Computed values

Within DFT (LDA), Nb8Mn3Fe5 (Pm-3m) (remark: doubtful: it includes the strain energy of another functional's geometry) is found to have a ΔH_mix relative to NbMn (Pm-3m) and NbFe (Pm-3m) of 4.223 meV/atom.

Nb4MnFe3 (Im-3m) was studied in hybrid DFT (HSE06) (remark: doubtful: it includes the strain energy of another functional's geometry), where its ΔH_mix relative to NbMn (Pm-3m) and NbFe (Pm-3m) equals -17.28 meV/atom.